pristine rhodium (111) substrate, Si atom (in C2H6ClSi; bonded to 2 C and Cl, and to Rh of the surface) of reacted SiMe2Cl2 (split into C2H6ClSi (on Rh) and Cl (on Rh)), coverage = 1.01/nm2
functional: PBEsol ΔSCF on r2SCAN+rVV10 geometries
remark: not checked against measurements; other products may be lower
core-level Si 2p3/2 binding-energy shift (relative to Si bonded to 2 C and 2 Cl in gaseous SiMe2Cl2, after adding the adsorbate-free surface's work function): -2.71 eV

F-terminated m-HfO₂(1̄11) (18.3 F nm⁻²), Si atom (bonded to N and 3 C) of intact adsorbed SiMe3(NMe2), coverage = 0.76/nm2
functional: r2SCAN ΔSCF on r2SCAN+rVV10 geometries
remark: not checked against measurements; the surface is metastable, as it has a lower form; a bond of the surface opens
Si 2p3/2 binding energy shift with respect to Si bound to one N and 3 C in gaseous (dimethylamino)trimethylsilane: 2.23 eV
initial-state part of the Si 2p3/2 shift (relative to Si bonded to N and 3 C in gaseous SiMe3(NMe2)): 3.06 eV
final-state (screening) part of the Si 2p3/2 shift (relative to Si bonded to N and 3 C in gaseous SiMe3(NMe2)): -0.83 eV

O-precovered Ru(0001) (0.25 ML, hcp sites, 2×2), Si atom (bonded to N and 3 C) of intact adsorbed SiMe3(NMe2), coverage = 0.99/nm2
functional: r2SCAN ΔSCF on r2SCAN+rVV10 geometries
remark: not checked against measurements; the hole is probably overscreened in this small cell
core-level Si 2p3/2 binding-energy shift (relative to Si bonded to N and 3 C in gaseous SiMe3(NMe2), after adding the adsorbate-free surface's work function): 0.01 eV
final-state (screening) part of the Si 2p3/2 shift (relative to Si bonded to N and 3 C in gaseous SiMe3(NMe2), after adding the adsorbate-free surface's work function): -1.70 eV

bare, unpassivated (0001) surface of the α polymorph of Al₂O₃, Si atom (bonded to 2 H and 2 N, and to O of the surface) of intact adsorbed SiH2(NHtBu)2, coverage = 0.73/nm2
functional: r2SCAN ΔSCF on r2SCAN+rVV10 geometries
remark: not checked against measurements; partly dissociated, with a bond stretched by over 18%; a bond of the surface opens
core-level Si 2p3/2 binding-energy shift (relative to Si bonded to 2 H and 2 N in gaseous SiH2(NHtBu)2): 0.36 eV
initial-state part of the Si 2p3/2 shift (relative to Si bonded to 2 H and 2 N in gaseous SiH2(NHtBu)2): 1.42 eV
final-state (screening) part of the Si 2p3/2 shift (relative to Si bonded to 2 H and 2 N in gaseous SiH2(NHtBu)2): -1.06 eV

(2×2)-O_fcc/Ir(111) at θ_O = 0.25, Si atom (in Cl3Si; bonded to 3 Cl, and to O of the surface) of reacted Si2Cl6 (split into Cl2Si (on Ir and O), Cl3OSi (with O from the slab, on Ir) and Cl (on Ir)), coverage = 0.98/nm2
functional: r2SCAN ΔSCF on r2SCAN+rVV10 geometries
remark: not checked against measurements; other products may be lower
Si 2p3/2 binding energy shift with respect to Si bound to 3 Cl and another Si in gaseous Si₂Cl₆ (adsorbate-free surface's work function added): -0.37 eV
Si 2p3/2 XPS shift, initial-state part (ref. Si bonded to 3 Cl and 1 Si in Si₂Cl₆ gas, Φ of adsorbate-free surface added): 0.99 eV
final-state relaxation component of the Si 2p3/2 chemical shift referenced to Si bonded to 3 Cl and Si in the free Si₂Cl₆ molecule after adding the work function of the surface without the adsorbate: -1.36 eV

α-cristobalite SiO2(101) with 4.9 single silanols per nm², Si atom (in C4H12NSi; bonded to N and 2 C, and to O of the surface) of the adsorbed product of the step O-H* + SiMe2(NMe2)2 → O-SiMe2(NMe2)* + HNMe2, coverage 0.61 per nm²
functional: r2SCAN ΔSCF on r2SCAN+rVV10 geometries
remark: not checked against measurements; the product may have lower forms
Si 2p3/2 binding energy shift with respect to Si bound to 2 N and 2 C in gas-phase bis(dimethylamino)dimethylsilane: 1.09 eV
initial-state part of the Si 2p3/2 shift (relative to Si bonded to 2 N and 2 C in gaseous SiMe2(NMe2)2): 1.51 eV
final-state (screening) part of the Si 2p3/2 shift (relative to Si bonded to 2 N and 2 C in gaseous SiMe2(NMe2)2): -0.42 eV

clean, distorted cubic TaN(100) surface, Si atom (bonded to N and 3 C; one of 2 alike) of intact adsorbed SiMe3(NHSiMe3), coverage = 0.65/nm2
functional: r2SCAN ΔSCF on r2SCAN+rVV10 geometries
remark: not checked against measurements; the thin slab distorts; the surface is metastable, as it has a lower form; the slab is probably too thin, so it may be 0.4 eV off; at best metastable, as a reacted form is lower; the hole is probably overscreened in this small cell
core-level Si 2p3/2 binding-energy shift (relative to Si bonded to N and 3 C in gaseous SiMe3(NHSiMe3), after adding the adsorbate-free surface's work function): -0.09 eV
final-state (screening) part of the Si 2p3/2 shift (relative to Si bonded to N and 3 C in gaseous SiMe3(NHSiMe3), after adding the adsorbate-free surface's work function): -1.68 eV

pristine CoSi₂(111) terminated by a complete Si–Co–Si triple layer, Si atom (in C6H18N3Si; bonded to 3 N, and to Co of the surface) of reacted SiH(NMe2)3 (split into C6H18N3Si (on Co and Si) and H (on Co)), coverage = 0.91/nm2
functional: PBEsol ΔSCF on r2SCAN+rVV10 geometries
remark: not checked against measurements; other products may be lower
core-level Si 2p3/2 binding-energy shift (relative to Si bonded to H and 3 N in gaseous SiH(NMe2)3, after adding the adsorbate-free surface's work function): 0.43 eV

bare (101̄0) face of AlN, Si atom (in F3Si; bonded to 3 F, and to N of the surface) of reacted SiF4 (split into F3Si (on Al and N) and F (on Al)), coverage = 1.08/nm2
functional: r2SCAN ΔSCF on r2SCAN+rVV10 geometries
remark: not checked against measurements; other products may be lower
Si 2p3/2 BE shift from Si with 4 bonded F neighbors in SiF₄ vapor: -2.80 eV
Si 2p3/2 XPS shift due to initial-state effects, relative to Si with 4 bonded F neighbors in SiF₄ vapor: -0.65 eV
core-hole screening part of the Si 2p3/2 CLS relative to Si coordinated to 4 F in an isolated SiF₄ molecule: -2.15 eV

bare (110) face of RuAl, Si atom (in C6H15NSi; bonded to H and N, and to 2 Ru and Al of the surface) of reacted SiH3(NiPr2) (split into C6H15NSi (on Al and Ru) and 2 × H (on Ru)), coverage = 1.00/nm2
functional: RPBE ΔSCF on r2SCAN+rVV10 geometries
remark: not checked against measurements; other products may be lower
Si 2p3/2 binding energy shift relative to Si bonded to 3 H and N in gas-phase SiH₃(NiPr₂), with the work function of the adsorbate-free surface added: -1.96 eV

pristine NiSi(010) in the Pnma setting with b as the smallest lattice parameter, Si atom (bonded to 3 H and Cl, and to Si of the surface) of intact adsorbed SiH3Cl, coverage = 0.89/nm2
functional: PBEsol ΔSCF on r2SCAN+rVV10 geometries
remark: not checked against measurements; the thin slab distorts; the surface is metastable, as it has a lower form; partly dissociated, with a bond stretched by over 18%; at best metastable, as a reacted form is lower
Si 2p3/2 binding energy shift relative to Si bonded to 3 H and Cl in gas-phase SiH₃Cl, with the work function of the adsorbate-free surface added: -3.09 eV

TiN(111) covered by 2/3 ML O + 1/3 ML OH, both on the N sites that continue the bulk lattice, Si atom (in C7H18NSi, which has no bond to the surface; bonded to N and 3 C) of reacted trimethyl(pyrrolidino)silane (turned into C7H18NSi (with H from the slab, with no bond to the surface)), coverage = 1.08/nm2
functional: RPBE ΔSCF on r2SCAN+rVV10 geometries
remark: not checked against measurements; an idealized termination; other products may be lower; the hole is probably overscreened in this small cell; a charge-transfer final state, so the main line may lie higher
core-level Si 2p3/2 binding-energy shift (relative to Si bonded to N and 3 C in gaseous SiMe3(NC4H8), after adding the adsorbate-free surface's work function): 0.50 eV

pristine copper (111) substrate, Si atom (in Cl5Si2; bonded to 3 Cl and Si) of reacted Si2Cl6 (split into Cl5Si2 (on Cu) and Cl (on Cu)), coverage = 1.14/nm2
functional: RPBE ΔSCF on r2SCAN+rVV10 geometries
remark: not checked against measurements; other products may be lower
Si 2p3/2 binding energy shift with respect to Si bound to 3 Cl and another Si in gaseous Si₂Cl₆ (adsorbate-free surface's work function added): -2.37 eV

pristine tungsten (110) substrate, Si atom (in SiH2; bonded to 2 H, and to 3 W of the surface) of the adsorbed product of the step SiH4 → SiH3* + H*, coverage = 0.88/nm2
functional: r2SCAN ΔSCF on r2SCAN+rVV10 geometries
remark: not checked against measurements; the product may have lower forms
Si 2p3/2 binding energy shift relative to Si bonded to 4 H in gas-phase SiH₄, with the work function of the adsorbate-free surface added: -2.52 eV
initial-state (IS) shift of the Si 2p3/2 core-electron binding energy from that of Si attached to 4 H in gaseous SiH₄, corrected by adding the adsorbate-free surface's work function: 1.22 eV
screening contribution to the Si 2p3/2 binding energy shift with respect to Si bound to 4 H in gaseous SiH₄, with the work function of the adsorbate-free surface added: -3.74 eV

Si(110):H with a single H on every topmost Si atom, Si atom (in C3H9Si; bonded to 3 C, and to Si of the surface) of the adsorbed product of the step Si-H* + SiMe3(NMe2) → Si-SiMe3* + HNMe2, coverage = 0.80/nm2
functional: HSE06 ΔSCF on r2SCAN+rVV10 geometries
remark: not checked against measurements; the product may have lower forms
Si 2p3/2 binding energy shift with respect to Si bound to one N and 3 C in gaseous (dimethylamino)trimethylsilane: -1.30 eV

pristine cobalt (0001) substrate, Si atom (in H4Si2; bonded to 2 H and Si, and to 3 Co of the surface; one of 2 alike) of reacted Si2H6 (split into H4Si2 (on Co) and 2 × H (on Co)), coverage = 1.19/nm2
functional: PBEsol ΔSCF on r2SCAN+rVV10 geometries
remark: not checked against measurements; other products may be lower
Si 2p3/2 binding energy shift with respect to Si bound to 3 H and another Si in gaseous Si₂H₆ (adsorbate-free surface's work function added): -2.01 eV